Calculated properties

DFT-r2SCAN predicts that V7W intermetallic (R-3m, #166) has a field gradient Vzz (W) of -5.03 ×10²¹ V/m² and a field gradient's asymmetry (W) of 0.00.
r2SCAN + SOC predicts that ReRb2OCl5 (I4mm, #107) has a r2SCAN gap with the coupling of 0.87 eV.
DFT-r2SCAN gives Mg2Cu2AgZn5 (P4/mbm) a quadrupole coupling size (Cu) of 14.8 MHz, a highest NQR line (Cu) of 7.59 MHz, a field gradient Vzz (Ag) of -0.93 ×10²¹ V/m² and a field gradient's asymmetry (Ag) of 0.00.
DFT-r2SCAN gives yttrium zinc silicide (Y3Zn2Si4) (C2/m, #12) a resistivity times mean free path along worst axis of 30.2 ×10⁻¹⁶ Ω m².
DFT-r2SCAN gives TaCoIrPt (Pmmm) an electrons per atom (filled shells, Ta 5d) of 3.9, a band centre from the Fermi level (filled shells, Ta 5d) of -3.94 eV, an electrons per atom (filled shells, Co 3d) of 7.8, a band centre from the Fermi level (filled shells, Co 3d) of -2.38 eV, an electrons per atom (filled shells, Ir 5d) of 8.0 and a band centre from the Fermi level (filled shells, Ir 5d) of -3.70 eV.
r2SCAN+rVV10 gives C10H10F2N6O6 (P2_1/c, #14) an electron density of states mass of 10 m_e, an effective density of conduction states at 300 K of 7.9e+20 per cm³, a distance to the next conduction band of 0.00 eV, a hole mass of 32 m_e, a hole density of states mass of 24 m_e and an effective density of valence states at 300 K of 3e+21 per cm³.
DFT-r2SCAN gives Cr2Pd8As (Immm) a volume of 15.4 Å³ per atom.
r2SCAN+U gives thallium lanthanum iron oxide (TlLa2FeO6) (P2_1/c, #14) a mean Bader charge (Tl) of 1.54 e, a mean Bader charge (La) of 2.16 e, a mean Bader charge (Fe) of 1.91 e and a mean Bader charge (O) of -1.29 e.
DFT-HSE06 gives AgPuTiS4 (Imma) a computed band gap of 0.14 eV.
r2SCAN+U predicts that rubidium potassium uranium oxide (Rb2KUO4) (C2/m, #12) has a quadrupole coupling size (K) of 7.73 MHz and a highest NQR line (K) of 4.01 MHz.
DFT-r2SCAN gives V2W2Al intermetallic (C2/m, #12) a sizes of spin moments (with spin-orbit coupling, V) of 0.30 μB.
r2SCAN+rVV10 gives Au2BaTe2S6 (P-1, #2) a distance to the next valence band of 0.12 eV.